Calculated properties

formula	symmetry	theory	result
Ta2Si3C5	P3m1	SevenNet-l3i5 (machine-learned potential)	volume 11.9 Å³/atom
Zr4TiZn	P4/mmm	GGA-PBEsol	minimum optical phonon frequency ω_min at the Γ point (imaginary modes negative) 60.51 cm^-1
Al₃P₂As	Imm2	GGA-PBEsol	orientationally averaged effective hole mass (harmonic average) 0.352 m0; shear modulus (VRH average) 43.84 GPa; Young's modulus (Voigt–Reuss–Hill average) 111.6 GPa; VRH Poisson's ratio 0.273; hardness (Vickers, empirical estimate) 6.619 GPa
ScAgZn₂	F-43m	HSE	ΔEf -0.27 eV/atom